Computed values

We ran r2SCAN on the (110) surface of Ti2CrRh in P4/mmm (8.5 Å film) and found that its magnetic moment is 0.5 μB per atom.
We ran WC on the (100) surface of CaFe2SiP in I4mm (3.9 Å film) and found that its magnetic moment is 0.7 μB per atom.
We ran PBEsol+U on Li$_2$NiO$_2$(0001) surface in No. 164 (14.8 Å thick) and found that its magnetic moment is 0.4 μB per atom.
We ran r2SCAN on FeIrTi$_2$(110) surface in No. 225 (8.5 Å thick) (remark: doubtful) and found that its magnetic moment is 0.1 μB per atom.